r2SCAN+U predicts that the (100) surface plane of MnO₂ (Pnnm, #58) (on: cation) has an E_ads(H₂O) on a metal or metalloid ion of -1.19 eV, an E_ads(NH₃) on a metal or metalloid ion of -1.59 eV and a ΔΔE_ads(H₂O − NH₃) at a metal/metalloid ion site of 0.40 eV.
DFT (r2SCAN) gives the (001) surface plane of Nb₁₅Cu₂Ba₁₀Rb₃O₅₀ (P2/m, #10) an E_ads(H₂O) on a metal or metalloid ion of -0.82 eV, an E_ads(NH₃) on a metal or metalloid ion of -0.65 eV and a ΔΔE_ads(H₂O − NH₃) at a metal/metalloid ion site of -0.17 eV.
DFT (r2SCAN) predicts that the (100) surface plane of V₃CoO₉ (C2/c, #15) has an E_ads(H₂O) on a metal or metalloid ion of -1.19 eV, an E_ads(NH₃) on a metal or metalloid ion of -1.92 eV and a ΔΔE_ads(H₂O − NH₃) at a metal/metalloid ion site of 0.73 eV.
DFT (r2SCAN) gives the (0001) surface of CaAgSnSbO6 (R-3) (on: cation) an E_ads(H₂O) on a metal or metalloid ion of -0.64 eV, an E_ads(NH₃) on a metal or metalloid ion of -0.86 eV and a ΔΔE_ads(H₂O − NH₃) at a metal/metalloid ion site of 0.22 eV.
DFT (r2SCAN) gives the (001) surface of NiTi11O24 (Pmma) (on: cation) an E_ads(H₂O) on a metal or metalloid ion of -1.26 eV, an E_ads(NH₃) on a metal or metalloid ion of -1.98 eV and a ΔΔE_ads(H₂O − NH₃) at a metal/metalloid ion site of 0.72 eV.
DFT (r2SCAN) gives the (10-14) surface plane of Mo₁₂Ir₃Bi₅O₄₈ (R3, #146) an E_ads(H₂O) on a metal or metalloid ion of -1.79 eV, an E_ads(NH₃) on a metal or metalloid ion of -2.53 eV and a ΔΔE_ads(H₂O − NH₃) at a metal/metalloid ion site of 0.74 eV.
r2SCAN+U predicts that the (111) surface plane of CrPdO₄ (C2/c, #15) (on: cation) has an E_ads(H₂O) on a metal or metalloid ion of -1.60 eV, an E_ads(NH₃) on a metal or metalloid ion of -2.28 eV and a ΔΔE_ads(H₂O − NH₃) at a metal/metalloid ion site of 0.68 eV.
r2SCAN+U gives the (0001) surface plane of ilmenite-type MnZnO₃ (on: cation) an E_ads(H₂O) on a metal or metalloid ion of -0.83 eV, an E_ads(NH₃) on a metal or metalloid ion of -1.10 eV and a ΔΔE_ads(H₂O − NH₃) at a metal/metalloid ion site of 0.27 eV.
DFT (r2SCAN) gives the (010) surface of GdTaO4 (P2/c) an E_ads(H₂O) on a metal or metalloid ion of -0.98 eV, an E_ads(NH₃) on a metal or metalloid ion of -1.01 eV and a ΔΔE_ads(H₂O − NH₃) at a metal/metalloid ion site of 0.03 eV.
r2SCAN+U+rVV10 predicts that the (100) surface plane of Mo₂WO₈ (C2/m, #12) has an E_ads(H₂O) on a metal or metalloid ion of -0.84 eV, a ΔΔE_ads(CO − H₂O) at a metal/metalloid ion site of 0.44 eV and an E_ads(CO) on a metal or metalloid ion of -0.40 eV.
DFT (r2SCAN) gives the (01-12) surface plane of V₂HfO₇ (R-3m, #166) an E_ads(H₂O) on a metal or metalloid ion of -1.54 eV, an E_ads(NH₃) on a metal or metalloid ion of -1.65 eV and a ΔΔE_ads(H₂O − NH₃) at a metal/metalloid ion site of 0.11 eV.